Simulation summary

Crystal  Case  Method  Electron work function [eV]
Tl-1201 (CuSr2TlO5)  (110) face  DFT (r2SCAN)  5.02